Computed values

| formula | case | functional | remark | calculated reaction energy of the conversion reaction [eV] |
|---|---|---|---|---|
| clean CaO(100) | reaction Ca* + MoF6(g) → [1 Mo in Ca's place, with 4 F adsorbed]* + CaF2(g) at a top Ca atom (originally bonded to 5 O), cell area 1.37 nm² | ωB97M-V//r2SCAN+rVV10 | not checked against measurements | -4.67 |